Fe3MnPtNi (space group P4mm) | GGA-PBEsol (remark: doubtful) | ΔEf -0.03 eV atom⁻¹